Calculated properties

Crystal; Case; Method; Remark; Activation enthalpy at 298 K (from separated reactants, singlet path) [kJ/mol]
the gas-phase reaction Al(CH3)3 + cyclo[OSiH2OSiH2] → Al(OSiH2OSiH2CH3)(CH3)2; "second reactant: a molecular model of a siloxane ring of two Si; surface modeled: silica"; CCSD(T)//ωB97X-D3(BJ); not checked against measurements; -55.1